First-principles data

DFT (r2SCAN) run on monoclinic Ba3HfTa4O15 in Pc, (1 0 0) face finished: surface energy = 1.10 J/m2
DFT (r2SCAN) run on Sr3CaTi4O12 in C2, (31-1) surface finished: surface energy = 1.23 J/m2
DFT (r2SCAN) run on tetragonal Ba2AgTeO6 in I4/m, (1 0 1) face finished: surface energy = 0.86 J/m2
r2SCAN+rVV10 run on BaPbCl2F2 in P4mm, (101) surface finished: surface energy = 0.53 J/m2
DFT (r2SCAN) run on defect chalcopyrite mercury thiogallate, (1 0 2) face finished: surface energy = 0.51 J/m2
r2SCAN+rVV10 run on monoclinic Fe5B2 in C2/c, (1 0 -1) face finished: surface energy = 3.06 J/m2
DFT (r2SCAN) run on Pd13Ge2 in P-1, (11-2) surface finished: surface energy = 1.37 J/m2
DFT (r2SCAN) run on Zr2Pd3Cd in P4/mmm, (110) surface finished: surface energy = 1.28 J/m2
r2SCAN+rVV10 run on CaBi2O4 in C2/m, (001) surface finished: surface energy = 0.39 J/m2
DFT (r2SCAN) run on triclinic YMoN2 in P-1, (2 -2 1) face finished: surface energy = 1.28 J/m2
r2SCAN+rVV10 run on monoclinic PbSe3 in P2_1/m, (0 0 1) face finished: surface energy = 0.20 J/m2
r2SCAN+rVV10 run on orthorhombic MgSn2Sb2 in Cmc2_1, (0 0 1) face (remark: perhaps lowered by a distortion) finished: surface energy = 0.42 J/m2
DFT (r2SCAN) run on orthorhombic YAlC in Cmcm, (1 1 1) face finished: surface energy = 0.93 J/m2
DFT (PBEsol) run on RhBe in Pm-3m, (110) surface finished: surface energy = 2.61 J/m2
DFT (r2SCAN) run on cubic Pd7Ag in Fm-3m, (1 1 0) face finished: surface energy = 1.69 J/m2
DFT (r2SCAN) run on ScInS3 in Cmc21, (010) surface finished: surface energy = 0.04 J/m2